DFT results

ωB97M-V//PBE0-D3(BJ) gives the gas-phase reaction [In(CF3)3]2 → 2 In(CF3)3 a free energy change ΔG for the reaction at 298 K, 1 bar of 24 kJ/mol, a free energy change ΔG for the reaction at 500 K, 1 bar of -19 kJ/mol and a free energy change ΔG for the reaction at 700 K, 1 bar of -61 kJ/mol.

ωB97M-V//PBE0-D3(BJ) predicts that the gas-phase reaction La(OMe)3 + H2O → La(OH)(OMe)2 + MeOH (remark: not checked against measurements) has a free energy change ΔG for the reaction at 298 K, 1 bar of -2 kJ/mol, a free energy change ΔG for the reaction at 500 K, 1 bar of -8 kJ/mol and a free energy change ΔG for the reaction at 700 K, 1 bar of -15 kJ/mol.